Calculated properties

CaZn [R-3m], (11-20) surface, 8.7 Å film
functional: PBEsol
density of states within about 0.2 eV of the Fermi level: 1.020 states/eV per atom

RbCuF3 [I4/mcm]
functional: vdW-DF3-opt2
density of states within about 0.2 eV of the Fermi level: 0.250 states/eV per atom

BaLaTe2 [R-3m], (10-10) slab, 8.0 Å film
functional: PBEsol
density of states within about 0.2 eV of the Fermi level: 0.914 states/eV per atom

YbGa [Pm-3m], (110) surface, 12.4 Å film
functional: r2SCAN+D3(BJ)
density of states within about 0.2 eV of the Fermi level: 0.388 states/eV per atom

Heusler ZrNi2Ga [Fm-3m], (110) slab, 8.5 Å film
functional: LDA (VWN)
density of states within about 0.2 eV of the Fermi level: 0.623 states/eV per atom

RhSn2, thin (101)-oriented layer, about 11 Å thick, with Pb for the outermost Sn
functional: PBEsol
density of states within about 0.2 eV of the Fermi level: 0.579 states/eV per atom

Ru5Ir [P-62m], (10-10) slab, 16.2 Å film
functional: r2SCAN+SOC
density of states within about 0.2 eV of the Fermi level: 1.152 states/eV per atom

CoPtNi3Al3 [P4mm], (110) slab, 4.0 Å film
functional: r2SCAN+rVV10
density of states within about 0.2 eV of the Fermi level: 0.683 states/eV per atom

Zr3Ti2Ag [P4/mmm], (101) surface, 11.9 Å film
functional: vdW-DF2
density of states within about 0.2 eV of the Fermi level: 1.214 states/eV per atom

ScHf4N4 [I4/m]
functional: r2SCAN+D3(BJ)-ATM+SOC
density of states within about 0.2 eV of the Fermi level: 0.320 states/eV per atom

Co4Zn [I4/m], (110) slab, 11.8 Å film
functional: HSE06
remark: doubtful: the cells may be in different spin or electronic states, so their differences needn't come from the stated change
density of states within about 0.2 eV of the Fermi level: 0.204 states/eV per atom
spin polarisation near the Fermi level: 1.01 %
largest spin moment on one atom: 2.147 μB

ZrCuGa [Pnma], (010) slab, 8.3 Å film
functional: GAM
density of states within about 0.2 eV of the Fermi level: 0.925 states/eV per atom

Ag4Si [P-421c]
functional: HSE06
density of states within about 0.2 eV of the Fermi level: 0.066 states/eV per atom

PtPd2Cu [Cmcm], (001) surface, 9.6 Å film
functional: r2SCAN
remark: doubtful
density of states within about 0.2 eV of the Fermi level: 1.367 states/eV per atom

Ti2Pd, thin (101)-oriented layer, about 12 Å thick, with Bi for the outermost Ti
functional: PBEsol
density of states within about 0.2 eV of the Fermi level: 0.793 states/eV per atom

InGaAlSb3 [Amm2], (110) surface, 8.2 Å film
functional: TM
remark: doubtful: the cells may differ in a second way, such as a distortion that only some of them made, so their differences needn't come from the stated change
density of states within about 0.2 eV of the Fermi level: 0.308 states/eV per atom

PdIrTe3 [Cmc21], (010) slab, 10.4 Å film
functional: BEEF-vdW
density of states within about 0.2 eV of the Fermi level: 0.709 states/eV per atom

VRu2Zn [Fm-3m]
functional: PBEsol
density of states within about 0.2 eV of the Fermi level: 0.911 states/eV per atom
mean Fermi velocity: 3.226 10⁵ m/s

V3Ru [Fm-3m], (110) slab, 4.2 Å film
functional: r2SCAN
remark: doubtful
density of states within about 0.2 eV of the Fermi level: 0.951 states/eV per atom

Ti5WRu6, (001) film, about 13 Å thick ({110} on the underlying cubic axes), with Ir for the outermost Ru
functional: PBEsol
density of states within about 0.2 eV of the Fermi level: 0.474 states/eV per atom

TiV3 [P4/nmm], (100) slab, 4.5 Å film
functional: r2SCAN
density of states within about 0.2 eV of the Fermi level: 1.165 states/eV per atom

Co2NiSi3 [P-3m1], (11-20) slab, 7.8 Å film
functional: r2SCAN+rVV10
density of states within about 0.2 eV of the Fermi level: 0.628 states/eV per atom

CaRh2GaSi [I4mm], (100) slab, 4.1 Å film
functional: HSE06
density of states within about 0.2 eV of the Fermi level: 0.624 states/eV per atom

NiAu2CuSn2 [Immm]
functional: HSE06
density of states within about 0.2 eV of the Fermi level: 0.319 states/eV per atom

YbIr, (110) film, about 12 Å thick
functional: LDA
density of states within about 0.2 eV of the Fermi level: 3.940 states/eV per atom

Sn3Te [P4/mmm], (110) slab, 12.3 Å film
functional: PBEsol
remark: doubtful
density of states within about 0.2 eV of the Fermi level: 0.441 states/eV per atom

PtZn3 [I4/mmm], (100) slab, 5.7 Å film
functional: PBEsol
remark: doubtful
density of states within about 0.2 eV of the Fermi level: 0.290 states/eV per atom

LaScRhSi2 [I-4m2], (100) surface, 6.2 Å film
functional: HSE06
density of states within about 0.2 eV of the Fermi level: 0.402 states/eV per atom

RuRhAlSi [F-43m], (110) slab, 10.4 Å film
functional: r2SCAN
density of states within about 0.2 eV of the Fermi level: 0.351 states/eV per atom

BaIrNiAs2 [I-4m2], (100) slab, 8.0 Å film
functional: r2SCAN+rVV10
density of states within about 0.2 eV of the Fermi level: 0.541 states/eV per atom

Sc5Cu4Al, thin (101)-oriented layer, about 13 Å thick ({510} on the underlying cubic axes)
functional: r2SCAN
density of states within about 0.2 eV of the Fermi level: 0.668 states/eV per atom

Ca4RhAg3 [R-3m], (10-10) slab, 7.3 Å film
functional: HSE06
remark: doubtful
density of states within about 0.2 eV of the Fermi level: 0.323 states/eV per atom